Calculated properties

With r2SCAN+rVV10, we obtain for Ca dopant on the Al sublattice at the (11-20)-plane 180° domain wall in wurtzite AlN (armchair polarity inversion boundary, -1 charge state, one defect for every 107 Å² of boundary) a shortest bond of Ca (at its best place at the wall) of 2.19 Å, a Bader charge of Ca (at its best place at the wall) of 1.41 e, a shortest bond of Ca (in its preferred domain) of 2.19 Å and a Bader charge of Ca (in its preferred domain) of 1.41 e.